Simulation summary

Ni2Pd2Zn3 (R-3m, No. 166), (10-11) facet, film 7.0 angstroms in thickness | PBEsol | density of electronic states g(E) within roughly 0.2 eV on either side of the Fermi level: 0.533 states/eV per atom